## La4RuSe2S (P2/m)
r²SCAN+rVV10 results
stiffness matrix element C44: 36.0 GPa
stiffness matrix element C55: 46.1 GPa
stiffness matrix element C66: 28.9 GPa
stiffness matrix element C15: -19.6 GPa
stiffness matrix element C25: 11.7 GPa
stiffness matrix element C35: -8.5 GPa

## BiMoO4F (P21/c)
DFT-r2SCAN results
stiffness matrix element C11: 93.0 GPa
stiffness matrix element C12: 53.4 GPa
stiffness matrix element C13: 47.1 GPa
stiffness matrix element C22: 98.6 GPa
stiffness matrix element C23: 32.5 GPa
stiffness matrix element C33: 110 GPa

## Cu2SiSe3 (Cmc21)
DFT-r2SCAN results
stiffness matrix element C44: 24.7 GPa
stiffness matrix element C55: 27.4 GPa
stiffness matrix element C66: 30.6 GPa

## FeP3 (P-1)
DFT-r2SCAN results
stiffness matrix element C11: 342 GPa
stiffness matrix element C12: 64.5 GPa
stiffness matrix element C13: 37.7 GPa
stiffness matrix element C22: 336 GPa
stiffness matrix element C23: 58.5 GPa
stiffness matrix element C33: 376 GPa

## Pd4CuZn5 (P4/mmm)
DFT-r2SCAN results
stiffness matrix element C11: 212 GPa
stiffness matrix element C12: 114 GPa
stiffness matrix element C13: 144 GPa
stiffness matrix element C33: 169 GPa
stiffness matrix element C44: 89.0 GPa
stiffness matrix element C66: 68.1 GPa

## Sr3LaCu2O8 (Amm2)
DFT-r2SCAN results
stiffness matrix element C11: 220 GPa
stiffness matrix element C12: 84.0 GPa
stiffness matrix element C13: 90.2 GPa
stiffness matrix element C22: 220 GPa
stiffness matrix element C23: 90.9 GPa
stiffness matrix element C33: 240 GPa

## Ba3SnS5 (I4/mcm)
r²SCAN+rVV10 results
stiffness matrix element C11: 64.4 GPa
stiffness matrix element C12: 21.1 GPa
stiffness matrix element C13: 33.0 GPa
stiffness matrix element C33: 72.4 GPa
stiffness matrix element C44: 33.8 GPa
stiffness matrix element C66: 23.9 GPa

## CaAuIn2 (Cmcm)
DFT-r2SCAN results
stiffness matrix element C11: 114 GPa
stiffness matrix element C12: 37.9 GPa
stiffness matrix element C13: 57.7 GPa
stiffness matrix element C22: 109 GPa
stiffness matrix element C23: 35.3 GPa
stiffness matrix element C33: 92.7 GPa

## jokokuite (MnSO4·5H2O)
r²SCAN+U+rVV10 results
stiffness matrix element C11: 66.1 GPa
stiffness matrix element C12: 37.2 GPa
stiffness matrix element C13: 25.9 GPa
stiffness matrix element C22: 66.9 GPa
stiffness matrix element C23: 24.1 GPa
stiffness matrix element C33: 47.6 GPa

## HfZr2As3 (Immm)
DFT-r2SCAN results
stiffness matrix element C11: 213 GPa
stiffness matrix element C12: 38.7 GPa
stiffness matrix element C13: 131 GPa
stiffness matrix element C22: 310 GPa
stiffness matrix element C23: 37.3 GPa
stiffness matrix element C33: 214 GPa

## Ti5NbBi2 (I4/mmm)
DFT-r2SCAN results
stiffness matrix element C11: 196 GPa
stiffness matrix element C12: 61.1 GPa
stiffness matrix element C13: 72.7 GPa
stiffness matrix element C33: 227 GPa
stiffness matrix element C44: 53.4 GPa
stiffness matrix element C66: 42.4 GPa

## orthorhombic TaNi3
DFT-r2SCAN results
stiffness matrix element C11: 410 GPa
stiffness matrix element C12: 142 GPa
stiffness matrix element C13: 174 GPa
stiffness matrix element C22: 421 GPa
stiffness matrix element C23: 172 GPa
stiffness matrix element C33: 392 GPa

## C2H5N4O3PZn (P21/c)
r²SCAN+rVV10 results
stiffness matrix element C44: 13.0 GPa
stiffness matrix element C55: 13.0 GPa
stiffness matrix element C66: 13.7 GPa
stiffness matrix element C15: -4.3 GPa
stiffness matrix element C25: 1.3 GPa
stiffness matrix element C35: -9.7 GPa

## C2H8Cl2CoN4S2 (Cc)
r²SCAN+rVV10 results
stiffness matrix element C44: 5.8 GPa
stiffness matrix element C55: 8.9 GPa
stiffness matrix element C66: 7.9 GPa
stiffness matrix element C15: 3.7 GPa
stiffness matrix element C25: -0.8 GPa
stiffness matrix element C35: 3.7 GPa

## Zn3MnO4 (Pmn21)
r²SCAN+U results
stiffness matrix element C11: 192 GPa
stiffness matrix element C12: 122 GPa
stiffness matrix element C13: 111 GPa
stiffness matrix element C22: 193 GPa
stiffness matrix element C23: 112 GPa
stiffness matrix element C33: 201 GPa

## Cu3(OH)2F4 (P21/c)
DFT-r2SCAN results
stiffness matrix element C44: 38.0 GPa
stiffness matrix element C55: 31.9 GPa
stiffness matrix element C66: 28.7 GPa
stiffness matrix element C15: -14.0 GPa
stiffness matrix element C25: -4.0 GPa
stiffness matrix element C35: -3.4 GPa